Calculated properties

C20H16Br2 (P-1, no. 2), (001) biaxial strain, ε∥ = +1.6%, ε⊥ = 0 by r2SCAN+D3(BJ) (remark: doubtful) → mean electron mass 1.62 m_e
C2As2Te3 (Pnma, no. 62) by rVV10 → calculated smallest direct gap 0.365 eV
VCo2PdN (P4/mmm, no. 123) by DFT-r2SCAN → calculated band gap 0.00 eV
SrTaH7 (P21/m, no. 11), at 12 GPa by DFT-HSE06 → calculated smallest direct gap 2.048 eV
YAgSe2 (P-421m, no. 113) by PET-OMat-S+D3(BJ) (machine-learned potential) → energy of formation -1.25 eV/atom
γ-calcium orthosilicate (Pnma, no. 62) by DFT (LDA) → calculated smallest direct gap 4.194 eV
Ba2CdSeO6 (Fm-3m, no. 225) by SevenNet-0 (machine-learned potential) → shear modulus (Hill average) 47.96 GPa, Young's modulus (Hill average) 125.7 GPa, elastic constant C11 164.8 GPa, elastic constant C12 83.22 GPa, elastic constant C44 53.41 GPa, Poisson's ratio (Hill average) 0.310
anatase (titanium(IV) oxide), -3% biaxial strain parallel to (001) by DFT-PBEsol → energy relative to the unstrained cell 17.52 meV/atom, mean in-plane stress, positive in tension -8.050 GPa
Zr4B2SbS (P-6m2, no. 187) by DFT-PBEsol → elastic constant C33 263.8 GPa, elastic constant C44 114.6 GPa, Poisson's ratio (Hill average) 0.224, longitudinal speed of sound in a polycrystal 6.404 km/s, transverse speed of sound in a polycrystal 3.818 km/s, elastic Debye temperature 487.3 K
Fe4CoIn2 (R-3m, no. 166) by DFT-PBEsol → lattice constant a 4.207 Å, lattice constant c 18.31 Å, density 9.088 g/cm³, mean distance to the nearest neighbour 2.452 Å, shortest distance from Co to its first shell of neighbours 2.494 Å, longest distance from Co to its first shell of neighbours 2.613 Å
SrB2PtO6 (R-3, no. 148), (0001) biaxial strain, ε∥ = -3.6%, ε⊥ = 0 by DFT-HSE06 → calculated smallest direct gap 4.595 eV, hole mass (harmonic mean over directions) 2.005 m_e, mean in-plane stress, positive in tension -15.12 GPa
Co3CuAl4 (P2/m, no. 10) by PBEsol+DMFT → largest lasting moment of a d shell in the paramagnet 0.220 μB, largest instantaneous moment of a d shell 1.355 μB, mass enhancement of the quasiparticles 1.401
CdSb4Te7 (P-3m1, no. 164) by HLE16 → hole mass (harmonic mean over directions) 0.251 m_e
Ti3Ga7 (C2/m, no. 12) by MACE-MPA-0 (machine-learned potential) → energy of formation -0.41 eV/atom
SnTe2 (tin ditelluride) (P63mc, no. 186) by DFT (LDA) → volume 29.3 Å³/atom
gamma-trisilicon tetranitride (Fd-3m, no. 227), uniaxially strained by -0.8% along [110] by DFT-r2SCAN (remark: doubtful: the differences between the cells may be largely numerical noise or rounding) → mean electron mass 0.38 m_e; vs measured: Si3N4 (amorphous): electron mass 0.5 m_e (film, approximate value)
C6H6BFO2 (P21/c, no. 14), +1% biaxial strain parallel to (010) by GW (G0W0 from PBE) → calculated band gap 6.39 eV
InGaTa2O8 (Cm, no. 8) by PET-OMat-S (machine-learned potential) (remark: without LO-TO splitting) → top optical phonon 909 cm-1
Ca3GeO5 (P-43m, no. 215) by DFT-HSE06 → calculated smallest direct gap 4.154 eV, hole mass (harmonic mean over directions) 2.090 m_e
CsGeH (P21/m, no. 11) by DFT-PBEsol (remark: doubtful) → mean electronic relative permittivity 8.498, long-wavelength refractive index (mean over directions) 2.915
CsMnBr3 (P63/mmc), +1% biaxial strain in the (0001) plane by HISS (remark: not the ground state) → largest spin moment on one atom 4.657 μB; vs measured: unstrained CsMnBr3 (CsNiCl3 type, P63/mmc): ordered moment 3.5 μB (for Mn, 4.5 K)
Bi2SbS (R-3m, no. 166) by DFT-r2SCAN (remark: doubtful) → density of states within about 0.2 eV of the Fermi level 0.579 states/eV per atom, mean Fermi velocity 8.887 10⁵ m/s
C8H8OSe2 (P-1, no. 2), at 1 GPa by BEEF-vdW → calculated smallest direct gap 1.900 eV
C5H5ClIN (P21/m, no. 11), uniaxially strained by -1.5% along [001] by evGW0@PBEsol → calculated smallest direct gap 4.907 eV